sinoite (Si2ON2), phosphorus incorporated on the silicon sublattice
functional: DFT-HSE06
remark: this charge state isn't settled
distance between P and its nearest neighbor N in the -3 charge state: 1.74 Å
distance of the P atom from the lattice site, charge -3: 0.57 Å
distance between P and its nearest neighbor N in the -5 charge state: 1.80 Å
distance of the P atom from the lattice site, charge -5: 2.39 Å